First-principles data

ZrCuPb2 [P4/nmm], under biaxial strain of +2.4% in the (001) plane | EAM (force field) (remark: doubtful: it relaxed to a cell whose proportions differ from the given one's by over 8%) | volume per atom: 25.1 Å³/atom
In5AlN6 [P-4m2] | GFN1-xTB (tight binding) | volume per atom: 16.4 Å³/atom